## Ag3 Ca4 In1 (Pmm2)
DFT-r2SCAN results
ε″ (interband, 0.5 eV): 88
ε″ (interband, 0.75 eV): 47
ε″ (interband, 1 eV): 25
ε″ (interband, 1.25 eV): 19
ε″ (interband, 1.5 eV): 17
ε″ (interband, 2 eV): 8.9